* cubic rhenium(VI) oxide: PBEsol resistivity at 300 K of a square wire 8 nm wide 11.7 μΩ cm
* cubic RhCuBe2 [Fm-3m]: PBEsol resistivity at 300 K of a square wire 8 nm wide 19.3 μΩ cm
* tetragonal ZrCdIn2 [P4/mmm]: PBEsol resistivity at 300 K of a square wire 8 nm wide 29.7 μΩ cm
* tetragonal CaRh2Si2 [I4/mmm]: PBEsol resistivity at 300 K of a square wire 8 nm wide 21.9 μΩ cm
* hexagonal ScHfZr2 [P-6m2]: PBEsol resistivity at 300 K of a square wire 8 nm wide 77.1 μΩ cm
* tetragonal CaNiSi3 [I4mm]: PBEsol resistivity at 300 K of a square wire 8 nm wide 26.7 μΩ cm
* cubic Sc3SnB [Pm-3m]: PBEsol resistivity at 300 K of a square wire 8 nm wide 115.4 μΩ cm
* hexagonal rhodium monoboride (RhB) [P63/mmc]: PBEsol resistivity at 300 K of a square wire 8 nm wide 16.7 μΩ cm
* tetragonal KLu2Au3 [P4/mmm]: PBEsol resistivity at 300 K of a square wire 8 nm wide 35.9 μΩ cm
* tetragonal NaPtH2 [P4/mmm]: PBEsol resistivity at 300 K of a square wire 8 nm wide 6.4 μΩ cm
* tetragonal Nb3Bi2 [I4/mmm]: PBEsol resistivity at 300 K of a square wire 8 nm wide 33.1 μΩ cm
* hexagonal titanium(III) phosphide (TiP) [P63/mmc]: PBEsol resistivity at 300 K of a square wire 8 nm wide 27.1 μΩ cm, product of density and phonon-limited resistivity at 300 K 117.5 μΩ cm g/cm³
* cubic Nb4C3 [Pm-3m]: PBEsol resistivity at 300 K of a square wire 8 nm wide 83.0 μΩ cm
* NiRhBe2 [Fm-3m]: PBEsol resistivity at 300 K of a square wire 8 nm wide 15.7 μΩ cm
* tetragonal LuYSb2 [P4/mmm]: PBEsol resistivity at 300 K of a square wire 8 nm wide 54.7 μΩ cm
* cubic LiNiAl2 [Fm-3m]: PBEsol resistivity at 300 K of a square wire 8 nm wide 14.1 μΩ cm, product of density and phonon-limited resistivity at 300 K 19.7 μΩ cm g/cm³
* CaNiN [P4/mmm]: PBEsol resistivity at 300 K of a square wire 8 nm wide 3.2 μΩ cm, product of density and phonon-limited resistivity at 300 K 15.4 μΩ cm g/cm³
* tetragonal ZrZnGa [P4/nmm]: PBEsol resistivity at 300 K of a square wire 8 nm wide 34.3 μΩ cm
* rock salt PaAs: PBEsol resistivity at 300 K of a square wire 8 nm wide 20.5 μΩ cm
* TiGe [Pnma]: PBEsol resistivity at 300 K of a square wire 8 nm wide 71.7 μΩ cm
* cubic CaSn3 [Pm-3m]: PBEsol resistivity at 300 K of a square wire 8 nm wide 44.1 μΩ cm
* tetragonal Ti2W4Tc [I4/mmm]: PBEsol resistivity at 300 K of a square wire 8 nm wide 16.5 μΩ cm
* hexagonal ScCuSn [P63mc]: PBEsol resistivity at 300 K of a square wire 8 nm wide 50.5 μΩ cm
* tetragonal CaGa2Al2 [I4/mmm]: PBEsol resistivity at 300 K of a square wire 8 nm wide 31.6 μΩ cm